Simulation summary

We ran DFT-HSE06 on B(O) in ZnMgO2 [Pmc21] (ordered alloy, lattice site 2a, coordination shell Mg ×2, Zn ×2 at avg. 1.98 Å) and found that its minimum B–O interatomic distance in charge state +1 is 1.37 angstrom and its Δr(B) from the lattice site, q = +1 is 2.42 angstrom.